r²SCAN+SOC run on CsTlTe (space group P3m1), (11-20) slab, 12.4 Å slab finished: ionization energy = 3.8 eV